First-principles data

Q: What does LDA give for B2 TiAl (remark: doubtful: it includes the strain energy of another functional's geometry)?
A: The ΔE (vs. P4/mmm phase) is 140.5 meV/atom.

Q: What does SCAN give for MgZnO2 (space group R-3m, No. 166) (remark: doubtful: it includes the strain energy of another functional's geometry)?
A: The ΔE (vs. P4/mmm phase) is 6.18 meV/atom.

Q: What does MS-PBEl give for TiGa (space group Cmcm, No. 63) (remark: doubtful: it includes the strain energy of another functional's geometry)?
A: The ΔE (vs. P4/mmm phase) is 39.69 meV/atom.

Task: estimate the rSCAN result for hexagonal Mg3BN3.
Answer: ΔE (vs. P4/mmm phase) -52.41 meV/atom

Q: What does HSE06 give for Ta3In (space group Cmmm, No. 65) (remark: doubtful: it includes the strain energy of another functional's geometry)?
A: The ΔE (vs. P4/mmm phase) is 52.08 meV/atom.

Task: estimate the PET-OMAD-S (machine-learned potential) result for RhPt (space group Pmmn).
Answer: ΔE (vs. P4/mmm phase) -0.54 meV/atom

Task: estimate the HSE06 result for Nb3Ru (space group Pm-3n, No. 223) (remark: doubtful: it includes the strain energy of another functional's geometry).
Answer: ΔE (vs. P4/mmm phase) 23.27 meV/atom

Task: estimate the RPA@r²SCAN result for TaPt (space group P4/nmm).
Answer: ΔE (vs. P4/mmm phase) 8.25 meV/atom

Task: estimate the LDA result for Sr2SSe (space group R3m, No. 160) (remark: doubtful: it includes the strain energy of another functional's geometry).
Answer: ΔE (vs. P4/mmm phase) 76.99 meV/atom